Crystal & System & Method & Result \\
\hline
polar orthorhombic (Pca21) HfO2 & (011) film at +1% biaxial strain & r²SCAN+rVV10 & mean net Bader charge of Hf 2.73 e; mean net Bader charge of O -1.37 e \\
tetragonal (P42/nmc) Hf0.5Zr0.5O2 & clamped to the polar phase's (101) plane at 0% biaxial strain, in its own lowest orientation, one quasi-random Hf16Zr16O64 cell & r²SCAN+rVV10 & mean net Bader charge of Hf 2.74 e; mean net Bader charge of Zr 2.70 e; mean net Bader charge of O -1.36 e \\